Computed values

When TlCaCrCl6 [P-31c] is calculated with r²SCAN+U+rVV10, the Cr-projected spin moment magnitude from a calculation with spin-orbit coupling is 2.75 μB.